Calculated properties

r²SCAN with the coupling to phonons gives Ti3GaN2 (P6_3/mmc) a γ (r2SCAN) of 12.30 mJ/(mol K²).